Calculated properties

| Compound | Space group | Case | Functional | Remark | Result |
|---|---|---|---|---|---|
| amorphous gallium-zinc oxide (1:5 Ga:Zn) | - | O atom (bonded to 1 Ga and 3 Zn at 1.82 to 2.12 Å), melt-quench model no. 5, without defects | r2SCAN with semicore states | such values missed their lab check; a learned potential made the glass | ¹⁷O quadrupolar coupling constant C_Q -3.68 MHz |
| the reaction SiH3Cl* → SiH2Cl* + H* on Ni/Si-terminated NiSi(111) precovered with 8.6 CO per nm² | - | 1.16 nm² cell | optB88-vdW//rev-vdW-DF2 | the same calculation in rev-vdW-DF2 missed its lab check on clean surfaces' barriers; the surface itself rearranges; the clean surface's value is doubtful; it binds differently on the clean surface | change in transition-state energy from the clean surface, with both energies relative to the gas 0.80 eV |
| gaseous Rh(PF3)3 | - | name: tris(trifluorophosphine)rhodium | binary-encounter-Bethe (BEB) theory on G0W0 levels//ωB97X-D3(BJ) | not checked against measurements | electron collisional ionisation rate coefficient in a Maxwellian plasma with kT_e = 2 eV 5.3e-16 m³/s; electron collisional ionisation rate coefficient in a Maxwellian plasma with kT_e = 3 eV 3.7e-15 m³/s; electron collisional ionisation rate coefficient in a Maxwellian plasma with kT_e = 5 eV 2.3e-14 m³/s; electron collisional ionisation rate coefficient in a Maxwellian plasma with kT_e = 10 eV 1.3e-13 m³/s |
| CH₃C(O)CHC(CH₂)O adsorbed on θ-CuAl₂(101) (Al/Cu-terminated) | - | - | rev-vdW-DF2 | this method missed its lab check | energy of formation from CH₄(g), H₂O(g) and H₂(g) 3.72 eV |
| C | Fd3̄m | Sn_C–O_C, charge +1, spin 1/2, about Cs symmetry, nucleus: Sn with 1 O at 1.88 Å and 5 C at 1.88 to 2.58 Å, part of the defect, 2.61 Å from the atom with the most spin | PBEsol on HSE06 geometries | - | Voronoi atomic spin population ρ 0.019 electrons |
| Si(100)-(2×1) with one OH and one H on each dimer, all OH on the same side of the dimer row | - | recoil ejection of H from the surface, PKA: H with 1 H–Si bond to the surface, depth from topmost atom: 0.64 Å, direction: outward normal, cell: 1.18 nm², temperature: 0 K | PBEsol on r2SCAN geometries | the same calculation in r2SCAN missed its lab check on differences between elements' cohesive energies | unrelaxed binding energy of H (cost of removal as a neutral atom, all atoms fixed) 3.49 eV |
| TaCl₅ on clean β-Si₃N₄(0001) | - | adsorbed without dissociation, 0.67/nm² | r2SCAN+rVV10 | not checked against measurements; partly dissociated, with a bond stretched by over 18%; the surface is metastable, as it has a lower form | adsorption energy E_ads (negative = exothermic) -4.55 eV |
| amorphous indium-gallium oxide (1:2 In:Ga) | - | Ga atom (bonded to 4 O; 3.79 Å from the defect) at an O vacancy (charge 0; the missing O was bonded to 2 In and 2 Ga; nearest metals Ga at 1.5 Å, In at 1.8 Å, In at 2.2 Å, Ga at 2.5 Å and Ga at 3.7 Å) | HSE06 on r2SCAN geometries | such values missed their lab check; a learned potential made the glass; the sign means little, as η is near 1 | C_Q(⁷¹Ga) -15.4 MHz |
| cleavage of the Ti–O bond of Ti(OSiH₃)₂(OH)–OSiH₃, a molecular model of titanium silicate, by HF together with H₃O⁺ in water | - | pathway with the new ligand coordinating to the metal first, 3 additional explicit waters, preformed etchant complex at 1 mol/L | PBE0-D3(BJ)/SMD//B3LYP-D4 | this method missed its lab check; in ωB97M-V/SMD it lies below a neighboring minimum, so is no barrier from that side; includes the metal's uptake of water; the metal may hold too few waters; forms with a further bridge, which can be much lower, were left out | Gibbs free energy of the second transition state (H transfer) relative to the separated reactants at 25 °C -16.2 kJ mol⁻¹ |
| C2H4 adsorbed on hydroxylated β-Ga2O3(010), with 5.8 terminal OH and 5.8 bridging OH per nm² | - | coverage 0.73 per nm², intact | ωB97M-V//r2SCAN+rVV10 | not checked against measurements | adsorption energy E_ads (negative = exothermic) -0.41 eV |
| Ga-site vacancy close to the Al₂SiO₅/GaN(0001) interface | - | 4.1-Å depth in GaN relative to interface 2, (0001̄) (N-polar) GaN face adjoining Al₂SiO₅, bonded to 4 N atoms | DFT-HSE06 | one site in one model; a metastable level; this method missed its lab check; includes rebonding | defect level above the GaN VBM for a change of charge from +1 to 0 with atoms frozen in the initial-state geometry 1.86 eV; Franck-Condon relaxation energy in charge state 0 after the vertical transition from +1 0.89 eV; defect level above the GaN VBM for a change of charge from 0 to +1 with atoms frozen in the initial-state geometry 0.24 eV; Franck-Condon relaxation energy in charge state +1 after the vertical transition from 0 0.73 eV; total mass-weighted displacement, +1/0 7.5 amu^½ Å |
| m-ZrO₂ | - | As_O defect, 3-fold O site, q = +5, relaxed to an off-site As_i–V_O-like geometry | DFT-PBEsol | - | d(As–O) for the 4th closest O atom among the neighbours of As and of its initial site 2.00 angstrom; radial force constant for the 4th shortest As–O contact (counting O atoms neighbouring As or its unrelaxed site) 1.7 eV/Å²; closest As···Zr contact distance among Zr atoms adjacent to As or to its site before relaxation 2.63 angstrom; radial force constant for the shortest As–Zr contact (counting Zr atoms neighbouring As or its unrelaxed site) 10.9 eV/Å²; d(As–O) for the 5th closest O atom among the neighbours of As and of its initial site 2.92 angstrom; radial force constant for the 5th shortest As–O contact (counting O atoms neighbouring As or its unrelaxed site) 0.0 eV/Å² |